{"formula": "InAlAsP", "sg": "Pmm2", "case": "+2% uniaxial strain along [100]", "xc": "PBEsol", "E(ε) − E(0) [meV per atom]": 2.816, "uniaxial tensile stress (negative in compression) [GPa]": 1.829}
{"formula": "Co2GeS2Se", "sg": "P21", "case": "-2.4% biaxial strain in the (010) plane", "xc": "PET-OMat-S (machine-learned potential)", "E(ε) − E(0) [meV per atom]": 18.27, "average in-plane stress (tensile positive) [GPa]": -8.770}